1. Cd2 S2 Te1 Zn1 [Cm]: PBEsol+D3(BJ) (remark: doubtful: it includes the strain energy of another functional's geometry) mixing energy relative to Zn3S2Te and Cd3S2Te in the Imm2 structure 10.98 meV per atom
2. ZnCd5S4Te2 [P1]: DFT-r2SCAN mixing energy relative to Zn3S2Te and Cd3S2Te in the Imm2 structure 7.572 meV per atom